PBE run on vanadium diselenide, sheet, in the TaSe2 lattice finished: largest local spin magnetic moment μ_spin = 1.134 μB